[ωB97M-V//ωB97X-D3(BJ)] protolytic elimination of H₂ from AlH(CH₃)₂ + H₂O₂ to form Al(CH₃)₂(OOH) in the gas phase: Eckart tunneling correction factor for the highest transition state at 100 °C = 1, Eckart tunneling correction factor for the highest transition state at 200 °C = 1, Eckart tunneling correction factor for the highest transition state at 300 °C = 1, Eckart tunneling correction factor for the highest transition state at 400 °C = 1
[r²SCAN with a full core hole] a-InGaZnO₄ (cooling rate 3 K/ps), O atom (neighbours Ga at 1.83 Å (which has 4 O), Ga at 1.93 Å (5 O), Zn at 2.04 Å (4 O)), defect-free, quenched sample 4, 1 eV broadening, energy scale calibrated to ZnO's measured peak (remark: not checked against measurements; a learned potential made the glass): O K-edge σ_abs at peak 1 of 4 = 1.17 Mb, O K-edge absorption cross section at the 2nd of 4 peaks = 0.87 Mb, σ_peak (O K-edge XAS, peak 3 of 4) = 0.87 Mb, σ_peak (O K-edge, peak 4 of 4) = 0.38 Mb